* InGaZnO4 in a low-density amorphous state at 4.75 g/cm³, O atom (bonded to 1 In, 1 Ga and 1 Zn; 1.97 Å from the defect) at interstitial H (charge -1; as a hydroxyl; nearest metals In at 2.6 Å, Zn at 2.7 Å, In at 2.7 Å, Ga at 3.0 Å and Ga at 3.1 Å): LAK on r²SCAN geometries (remark: such values missed their lab check; a learned potential made the glass; metals trap two of the electrons, and in HSE06 such forms are almost never as stable as charge +1) quadrupole coupling C_Q of ¹⁷O 4.59 MHz